DFT results

baddeleyite (ZrO$_{2}$), N dopant on an O site adjacent to a La dopant on a Zr site, charge -1, spin 1/2, on the O site with 4 Zr at a mean 2.21 Å, about C1 symmetry, nucleus: Zr with 6 O at 2.05 to 2.36 Å and 1 N at 2.19 Å, 2.19 Å from the atom with the most spin; r²SCAN on HSE06 geometries (remark: this charge is never the stable one; the isotropic part is numerically unsure by about 3 MHz; the isotropic part lacks core polarization; in a test radical the isotropic part was over 25% off the all-electron value); isotropic ⁹¹Zr hyperfine coupling a 12.2 MHz